DFT results

formula & case & functional & remark & result \\
\hline
a-In–Ga–Zn–O with cation ratio In:Ga:Zn = 3:1:2 & O atom (bonded to 1 In and 2 Zn; to 2 In and 2 Zn without the defect; 1.99 Å from the defect) at interstitial H (charge -1; as a hydroxyl; nearest metals Zn at 2.3 Å, Zn at 2.5 Å, In at 2.8 Å, In at 2.8 Å and Zn at 2.9 Å) & DFT (r2SCAN) & not checked against measurements; a learned potential made the glass; it may ionize in a larger cell; metals trap two of the electrons, and in HSE06 such forms are almost never as stable as charge +1; without the cell's charged background, about 0.2 eV higher per unit of positive charge; with the core hole its sign may differ & O 1s BE shift (initial state only) vs. mean O BE of the defect-free film -0.32 eV; ΔE$_{B}$(O 1s, initial state) with respect to the same site in the defect-free cell -0.40 eV \\
reaction Ru(Me-amd)2(CO)* → Ru(Me-amd)2* + CO* on Ru(10-15) & Me-amd: N,N'-dimethylacetamidinate & RPBE//rev-vdW-DF2 & an earlier saddle may be higher; the top lies below the separated reactants or products & barrier height from the adsorbed reactant to the transition state -0.11 eV \\